{"formula": "hexagonal ZnS(10-10) on a M'-type GdTaO4(11-1) substrate", "xc": "r²SCAN+rVV10", "work of separation W_sep [J m-2]": 0.749, "minimum distance across the interface d_min [Å]": 1.94, "interfacial dipole energy [eV]": 0.730}
{"formula": "cubic LaPb3(111) on a fcc Cu(111) substrate, lattice match 2", "xc": "r²SCAN+rVV10", "work of separation W_sep [J m-2]": 2.06, "minimum distance across the interface d_min [Å]": 2.75, "contact potential difference [eV]": -1.27}
{"formula": "orthorhombic TiSi(210) on a cubic Laves phase MgCu2(100) substrate", "xc": "r²SCAN+rVV10", "work of separation W_sep [J m-2]": 2.69, "minimum distance across the interface d_min [Å]": 2.39, "contact potential difference [eV]": 0.165}
{"formula": "orthorhombic P2O5(100) on a cubic CaO(100) substrate", "xc": "r²SCAN+rVV10", "work of separation W_sep [J m-2]": 0.190, "minimum distance across the interface d_min [Å]": 2.57, "interfacial dipole energy [eV]": -0.0560}
{"formula": "cotunnite-type BaH2(100) on a chalcopyrite AgGaTe2(101) substrate", "xc": "r²SCAN+rVV10", "work of separation W_sep [J m-2]": 0.824, "minimum distance across the interface d_min [Å]": 1.72, "interfacial dipole energy [eV]": -0.723}
{"formula": "cubic BaMoO3(100) on a cubic Ca(100) substrate", "xc": "r²SCAN+rVV10", "work of separation W_sep [J m-2]": 3.00, "minimum distance across the interface d_min [Å]": 2.45, "contact potential difference [eV]": 0.184}
{"formula": "tetragonal BaNb4O6(001) on a tetragonal CuGaTe2(110) substrate", "xc": "r²SCAN+rVV10", "remark": "this method failed a lab check: work of separation", "work of separation W_sep [J m-2]": 0.737}
{"formula": "hexagonal K3Bi(0001) on a cubic InP(110) substrate", "xc": "r²SCAN+rVV10", "work of separation W_sep [J m-2]": 0.403, "minimum distance across the interface d_min [Å]": 2.92, "interfacial dipole energy [eV]": -2.07}